DFT results

PBEsol+D3 predicts that SrCaNI [P-6m2] (P3m1-type order, 0% pairs of dissimilar atoms) (remark: doubtful: it includes the strain energy of another functional's geometry) has an energy relative to the P63mc order of 1.197 meV/atom.

r2SCAN+rVV10 gives FeCoPt4Ni4 [P4mm] a magnetic moment of 1.01 μB per atom.

SevenNet-0 (machine-learned potential) gives Sc6IrCo5 [Cmmm] (uniaxially strained by +1.5% along [001]) a volume of 15.6 Å³ per atom.

AM05 predicts that ordered Ge0.5Si0.5O2 [Cm] (Cm-type order, 50% pairs of dissimilar atoms) (remark: doubtful: it includes the strain energy of another functional's geometry) has a formation energy of -2.19 eV per atom.

TPSS gives SnW3S3Se5 [P3m1] a calculated band gap of 0.00 eV.

r2SCAN gives Sn3CGe2 [P-4m2] (uniaxially strained by +0.75% along [001]) a volume of 24.1 Å³ per atom.

HSE06+D3 gives C16H12Te2 [P21/c] a mean distance from the Te site to its first shell of neighbours of 2.055 Å.

HSE06 gives Ba3Ag2Sb4 [C2/m] a volume of 33.5 Å³ per atom.